Computed values

Crystal; Symmetry; Method; Result
BaSrZrSnO6; F-43m; DFT (r2SCAN); "electric field gradient (EFG) V_zz at barium nuclei 0.00 ×10²¹ V/m²; electric field gradient (EFG) V_zz at strontium nuclei 0.00 ×10²¹ V/m²; electric field gradient (EFG) V_zz at zirconium nuclei 0.00 ×10²¹ V/m²; electric field gradient (EFG) V_zz at tin nuclei 0.00 ×10²¹ V/m²; electric field gradient (EFG) V_zz at oxygen nuclei 4.12 ×10²¹ V/m²; electric field gradient asymmetry η at the oxygen nucleus 0.35"
MgPd3As; No. 12; DFT (r2SCAN); "electric field gradient (EFG) V_zz at magnesium nuclei 0.92 ×10²¹ V/m²; electric field gradient asymmetry η at the magnesium nucleus 0.56; modulus of the magnesium nuclear quadrupole coupling e²Qq/h 4.41 MHz; frequency of the uppermost Mg NQR line 1.26 MHz; electric field gradient (EFG) V_zz at arsenic nuclei 1.81 ×10²¹ V/m²; electric field gradient asymmetry η at the arsenic nucleus 0.21"
Pu2Pt4GaSi3; No. 115; DFT (r2SCAN); "electric field gradient (EFG) V_zz at gallium nuclei -4.92 ×10²¹ V/m²; electric field gradient asymmetry η at the gallium nucleus 0.02; modulus of the gallium nuclear quadrupole coupling e²Qq/h 20.3 MHz; frequency of the uppermost Ga NQR line 10.2 MHz"
C10H8Cl2N2OPb; No. 5; r²SCAN+rVV10; "electric field gradient (EFG) V_zz at oxygen nuclei 25.7 ×10²¹ V/m²; electric field gradient asymmetry η at the oxygen nucleus 0.45; modulus of the oxygen nuclear quadrupole coupling e²Qq/h 15.9 MHz; frequency of the uppermost O NQR line 4.60 MHz"
LaYPd4In2; No. 187; DFT (r2SCAN); "electric field gradient (EFG) V_zz at indium nuclei 18.1 ×10²¹ V/m²; electric field gradient asymmetry η at the indium nucleus 0.00; modulus of the indium nuclear quadrupole coupling e²Qq/h 337 MHz; frequency of the uppermost In NQR line 56.2 MHz"
Sc3Mn2Si3; No. 63; DFT (r2SCAN); "electric field gradient (EFG) V_zz at manganese nuclei -2.42 ×10²¹ V/m²; electric field gradient asymmetry η at the manganese nucleus 0.31; modulus of the manganese nuclear quadrupole coupling e²Qq/h 19.3 MHz; frequency of the uppermost Mn NQR line 5.68 MHz"
Ca2La3Sn4; No. 14; DFT (r2SCAN); "electric field gradient (EFG) V_zz at calcium nuclei 1.34 ×10²¹ V/m²; electric field gradient asymmetry η at the calcium nucleus 0.97; modulus of the calcium nuclear quadrupole coupling e²Qq/h 1.32 MHz; frequency of the uppermost Ca NQR line 0.255 MHz"
Y8C3NS4; No. 166; DFT (r2SCAN); "electric field gradient (EFG) V_zz at carbon nuclei 0.32 ×10²¹ V/m²; electric field gradient asymmetry η at the carbon nucleus 0.52; electric field gradient (EFG) V_zz at nitrogen nuclei 0.34 ×10²¹ V/m²; electric field gradient asymmetry η at the nitrogen nucleus 0.00; modulus of the nitrogen nuclear quadrupole coupling e²Qq/h 0.169 MHz; frequency of the uppermost N NQR line 0.126 MHz"
Y8Ni2S; No. 12; DFT (r2SCAN); "electric field gradient (EFG) V_zz at nickel nuclei 6.73 ×10²¹ V/m²; electric field gradient asymmetry η at the nickel nucleus 0.64; modulus of the nickel nuclear quadrupole coupling e²Qq/h 26.3 MHz; frequency of the uppermost Ni NQR line 14.1 MHz; electric field gradient (EFG) V_zz at sulfur nuclei 1.50 ×10²¹ V/m²; electric field gradient asymmetry η at the sulfur nucleus 0.50"
Ni2PdSi2; No. 12; DFT (r2SCAN); "electric field gradient (EFG) V_zz at palladium nuclei 4.88 ×10²¹ V/m²; electric field gradient asymmetry η at the palladium nucleus 0.52; modulus of the palladium nuclear quadrupole coupling e²Qq/h 77.9 MHz; frequency of the uppermost Pd NQR line 22.3 MHz"
CuTaS3; P21/m; r²SCAN+rVV10; "electric field gradient (EFG) V_zz at copper nuclei 3.84 ×10²¹ V/m²; electric field gradient asymmetry η at the copper nucleus 0.21; modulus of the copper nuclear quadrupole coupling e²Qq/h 20.4 MHz; frequency of the uppermost Cu NQR line 10.3 MHz; electric field gradient (EFG) V_zz at tantalum nuclei 11.5 ×10²¹ V/m²; electric field gradient asymmetry η at the tantalum nucleus 0.42"
La2Pd4InSn; No. 164; DFT (r2SCAN); "electric field gradient (EFG) V_zz at lanthanum nuclei -6.36 ×10²¹ V/m²; electric field gradient asymmetry η at the lanthanum nucleus 0.00; modulus of the lanthanum nuclear quadrupole coupling e²Qq/h 31.7 MHz; frequency of the uppermost La NQR line 6.78 MHz; electric field gradient (EFG) V_zz at indium nuclei 19.2 ×10²¹ V/m²; electric field gradient asymmetry η at the indium nucleus 0.00"
Sr3Au4Zn2Al2; No. 164; DFT (r2SCAN); "electric field gradient (EFG) V_zz at zinc nuclei 8.28 ×10²¹ V/m²; electric field gradient asymmetry η at the zinc nucleus 0.00; modulus of the zinc nuclear quadrupole coupling e²Qq/h 24.4 MHz; frequency of the uppermost Zn NQR line 7.33 MHz"
BaTeSe2; No. 21; r²SCAN+rVV10; "electric field gradient (EFG) V_zz at barium nuclei 4.78 ×10²¹ V/m²; electric field gradient asymmetry η at the barium nucleus 0.18; modulus of the barium nuclear quadrupole coupling e²Qq/h 27.3 MHz; frequency of the uppermost Ba NQR line 13.7 MHz; electric field gradient (EFG) V_zz at tellurium nuclei -82.4 ×10²¹ V/m²; electric field gradient asymmetry η at the tellurium nucleus 0.07"
V4Ru5Pd; P4/mmm; DFT (r2SCAN); "electric field gradient (EFG) V_zz at palladium nuclei 1.78 ×10²¹ V/m²; electric field gradient asymmetry η at the palladium nucleus 0.00; modulus of the palladium nuclear quadrupole coupling e²Qq/h 28.4 MHz; frequency of the uppermost Pd NQR line 8.53 MHz"
Zr3CBi; No. 63; DFT (r2SCAN); "electric field gradient (EFG) V_zz at carbon nuclei -0.21 ×10²¹ V/m²; electric field gradient asymmetry η at the carbon nucleus 0.92; electric field gradient (EFG) V_zz at bismuth nuclei -9.78 ×10²¹ V/m²; electric field gradient asymmetry η at the bismuth nucleus 0.52; modulus of the bismuth nuclear quadrupole coupling e²Qq/h 99.8 MHz; frequency of the uppermost Bi NQR line 16.3 MHz"
NaTl3Pa2Te6; C2/m; r²SCAN+rVV10; "electric field gradient (EFG) V_zz at sodium nuclei 0.49 ×10²¹ V/m²; electric field gradient asymmetry η at the sodium nucleus 0.15; modulus of the sodium nuclear quadrupole coupling e²Qq/h 1.24 MHz; frequency of the uppermost Na NQR line 0.620 MHz"
LaMgCu2Al; No. 119; DFT (r2SCAN); "electric field gradient (EFG) V_zz at aluminum nuclei -1.03 ×10²¹ V/m²; electric field gradient asymmetry η at the aluminum nucleus 0.00; modulus of the aluminum nuclear quadrupole coupling e²Qq/h 3.66 MHz; frequency of the uppermost Al NQR line 1.10 MHz"
K(HF)2(AsF6); No. 12; DFT (r2SCAN); "electric field gradient (EFG) V_zz at potassium nuclei -1.66 ×10²¹ V/m²; electric field gradient asymmetry η at the potassium nucleus 0.62; modulus of the potassium nuclear quadrupole coupling e²Qq/h 2.42 MHz; frequency of the uppermost K NQR line 1.29 MHz; electric field gradient (EFG) V_zz at arsenic nuclei 1.69 ×10²¹ V/m²; electric field gradient asymmetry η at the arsenic nucleus 0.83"
BaAg2SiTe2Se2; No. 5; r²SCAN+rVV10; "electric field gradient (EFG) V_zz at silver nuclei -11.7 ×10²¹ V/m²; electric field gradient asymmetry η at the silver nucleus 0.46; electric field gradient (EFG) V_zz at barium nuclei -3.38 ×10²¹ V/m²; electric field gradient asymmetry η at the barium nucleus 0.06; modulus of the barium nuclear quadrupole coupling e²Qq/h 19.3 MHz; frequency of the uppermost Ba NQR line 9.64 MHz"
RhIr2; No. 71; DFT (r2SCAN); "electric field gradient (EFG) V_zz at rhodium nuclei 1.18 ×10²¹ V/m²; electric field gradient asymmetry η at the rhodium nucleus 0.59"
Na2Tl2IrO6; No. 12; DFT (r2SCAN); "electric field gradient (EFG) V_zz at sodium nuclei -1.12 ×10²¹ V/m²; electric field gradient asymmetry η at the sodium nucleus 0.07; modulus of the sodium nuclear quadrupole coupling e²Qq/h 2.82 MHz; frequency of the uppermost Na NQR line 1.41 MHz; electric field gradient (EFG) V_zz at thallium nuclei 23.2 ×10²¹ V/m²; electric field gradient asymmetry η at the thallium nucleus 0.10"
Y2MnSi; No. 38; DFT (r2SCAN); "electric field gradient (EFG) V_zz at manganese nuclei 6.02 ×10²¹ V/m²; electric field gradient asymmetry η at the manganese nucleus 0.16; modulus of the manganese nuclear quadrupole coupling e²Qq/h 48.0 MHz; frequency of the uppermost Mn NQR line 14.3 MHz; electric field gradient (EFG) V_zz at silicon nuclei -0.60 ×10²¹ V/m²; electric field gradient asymmetry η at the silicon nucleus 0.67"
Cs3Sc3NpS8; R-3m; r²SCAN+rVV10; "electric field gradient (EFG) V_zz at cesium nuclei -17.0 ×10²¹ V/m²; electric field gradient asymmetry η at the cesium nucleus 0.59; modulus of the cesium nuclear quadrupole coupling e²Qq/h 1.41 MHz; frequency of the uppermost Cs NQR line 0.291 MHz; electric field gradient (EFG) V_zz at scandium nuclei -0.54 ×10²¹ V/m²; electric field gradient asymmetry η at the scandium nucleus 0.95"